## non-crystalline InGaZnO4 formed by cooling at 270 kelvin per picosecond, In atom (bonded to 4 O and 1 H; to 5 O without the defect; 1.95 Å from the defect) at an O vacancy holding one H (charge +1; as H on metal; the missing O was bonded to 2 In and 1 Zn; nearest metals Zn at 1.9 Å, In at 2.1 Å, In at 2.3 Å, Ga at 3.2 Å and Ga at 3.3 Å)
r²SCAN results
remark: not checked against measurements; a learned potential made the glass; without the cell's charged background, about 0.2 eV higher per unit of positive charge; with the core hole its sign may differ
In 1s BE shift (initial state only) vs. mean In BE of the defect-free film: 0.22 eV
In 1s binding energy shift in the initial-state approximation, relative to the same atom without the defect: 0.69 eV